Calculated properties

We ran r2SCAN on MoZrCN (P4/mmm, tetragonal) and found that its θD^el is 687.7 K. We ran PBEsol on CuAu-ordered InGaSb2 (P-4m2) (remark: doubtful: the k-mesh, or the interpolation on it, may be too coarse) and found that its θD^el is 200.3 K. When YCu2Er (Fm-3m, cubic) (on the lattice of YCu2In) is calculated with PBEsol, the θD^el is 293.2 K. We ran r2SCAN on CaMg2Sb2 (P-3m1) (on the lattice of CaMg2Bi2) and found that its θD^el is 278.6 K. When GaAl4Sb5 (Cm) is calculated with MACE-MPA-0 (machine-learned potential), the θD^el is 258.1 K. We ran LDA on GaB2As2Sb (P3m1) and found that its θD^el is 454.5 K. When Co (Fm-3m) is calculated with PBEsol, the θD^el is 533.0 K. Experimentally, it has a Debye temperature of 410 K (cubic). When CaGe2 (P-3m1) is calculated with LDA, the θD^el is 292.4 K. We ran PBEsol on CuAu-ordered Ga2PAs (P-4m2, tetragonal) and found that its θD^el is 377.5 K. We ran vdW-DF-cx on Sc2AlN3 (I-4m2) and found that its θD^el is 562.2 K. When Ga3As2P (I-4m2, tetragonal) is calculated with PBE, the θD^el is 354.3 K. When InAlPAs (Pmm2, orthorhombic) is calculated with PET-OMat-S (machine-learned potential), the θD^el is 327.2 K.